Computed values

When GdRhGa in C2/m is calculated with PET-OMat-S (machine-learned potential) (remark: without LO-TO splitting), the highest-frequency Γ mode without LO–TO splitting is 246 cm⁻¹.
We ran GGA-PBEsol on BaNiPdP4 in I-4m2 (-1.5% [100] uniaxial strain) and found that its volume per atom is 18 A^3/atom.
When Co3Cu3Al2 in Amm2 is calculated with WC, the DOS within ~0.2 eV of EF is 0.912 states/eV per atom, the spin polarisation in the vicinity of the Fermi level is -49.21 % and the largest atomic spin magnetic moment is 0.868 Bohr magnetons.
We ran r²SCAN on H4FeO2Br2 in C2/m (remark: doubtful) and found that its conduction-band effective mass is 2.47 m₀.
When Ni8AuCoSn2 in P3m1 is calculated with GGA-PBEsol, the density ρ is 10.75 g/cm³, the average nearest-neighbor distance is 2.506 Å, the lattice constant a is 4.117 Å, the c-axis lattice parameter is 10.13 Å and the average distance from the Co site to its 8 nearest neighbors is 2.517 Å.
When RbCaCl3 in P4/mbm is calculated with BEEF-vdW (remark: doubtful), the direction-averaged hole mass mh (harmonic mean) is 1.946 m₀.
When Ti2FeIr2CuGa2 in P-4m2 is calculated with PBEsol+SOC, the DOS within ~0.2 eV of EF is 0.499 states/eV per atom, the largest atomic spin magnetic moment is 1.196 Bohr magnetons and the maximum absolute local orbital moment is 0.015 Bohr magnetons.
When Ti3RuRh2 in P4/mmm is calculated with MS-B86bl, the formation energy from the elements is -0.8 eV atom⁻¹.